Calculated properties

At the r²SCAN level, the (101) InPtSr surface (No. 62) (remark: on (101), next to In, Pt and Sr) shows a dissociative chemisorption energy of N2 with fragments on neighbouring sites at the r²SCAN level of 2.07 eV.